Calculated properties

monoclinic HfO<sub>2</sub> [P2<sub>1</sub>/c, No. 14], substitutional Sr impurity at the Hf site, total magnetization (μB): 1 for q = -1, 0 for q = -2 by hybrid DFT (HSE06) (remark: one charge is never the lowest (negative U); such energies were too low in their lab check) -> vertical luminescence energy for conduction-band electron capture, initial defect charge -1 2.96 eV